{"compound": "a-In–Ga–Zn–O with cation ratio In:Ga:Zn = 1:4:1", "system": "O atom (bonded to 2 In and 1 Ga at 1.85 to 2.13 Å), defect-free, quenched sample 8", "method": "r2SCAN with semicore states", "remark": "such values missed their lab check; a learned potential made the glass", "C_Q (e²qQ/h) of ¹⁷O [MHz]": 4.87}
{"compound": "cleavage of CH3NH2* into CH2NH2* and H* on the Al/Cu-terminated (101) surface of θ-phase CuAl2", "method": "harmonic transition-state theory on r2SCAN+rVV10//rev-vdW-DF2", "remark": "the same calculation in rev-vdW-DF2 missed its lab check on barriers", "base-10 logarithm of the forward reaction rate constant in s⁻¹ at 200 °C": -3.1, "base-10 logarithm of the forward reaction rate constant in s⁻¹ at 300 °C": -0.5, "base-10 logarithm of the forward reaction rate constant in s⁻¹ at 400 °C": 1.4, "log10(k_rev/s⁻¹) at 300 °C, per site at unit coverages": 1.3, "base-10 logarithm of the reactive sticking coefficient at 300 °C": -6.7}
{"compound": "the reaction AlCpI2* → AlCpI* + I* on Al/Cu-terminated η2-CuAl(001) (axes b < c < a)", "method": "harmonic transition-state theory on optB88-vdW//rev-vdW-DF2", "remark": "the same calculation in rev-vdW-DF2 missed its lab check on barriers; an adsorbate has partly split; the barrier may be too low, as DFT didn't follow the whole path", "log10(k_rev/s⁻¹) at 300 °C, per site at unit coverages": 12.4}
{"compound": "bare MgO(100)", "system": "ordered monolayer of the phosphonic acid C8H19O3P (R-PO(OH)2 → RPO3H* + H*, R = octyl, H* on a surface anion), 3.79 molecules per nm², 1 per cell", "method": "r2SCAN+rVV10 on rev-vdW-DF2 geometries", "remark": "not checked against measurements", "ΔE_rxn per molecule (vs uncoated surface + gas, negative if favourable) [eV]": -3.08}